Crystal	Space group	Case	Functional	Remark	Surface energy [J/m²]
TaNb2Mo5	I4/mmm	(100) surface, 9.0 Å film	PET-MAD-S 1.6 (machine-learned potential)	-	2.80
Zn4STe3	I-42m	(100) surface, 5.9 Å film	PBEsol+D3	doubtful: it includes the strain energy of another functional's geometry	0.38
rhombohedral Ga₂ZnPdSc₄(112̄0)	No. 166	t_film = 11.7 Å	GAM	doubtful: it includes the strain energy of another functional's geometry	1.49
HgGa4P4Se	R3m	(11-20) surface, 5.8 Å film	r²SCAN+SOC	doubtful: it includes the strain energy of another functional's geometry	0.74
hexagonal BiPtBa(112̄0)	No. 194	t_film = 7.0 Å	PBEsol	-	0.80
fluorite-type Ga₂Au(111)	-	t_film = 14.0 Å	PET-MAD-S 1.6 (machine-learned potential)	-	0.75
Sr2CaAu	Pnma	(001) surface, 10.7 Å film	r²SCAN+D3(BJ)	-	0.69
TiGeO4	C2/m	(110) surface, 7.0 Å film	PBEsol+U	doubtful: it includes the strain energy of another functional's geometry	0.75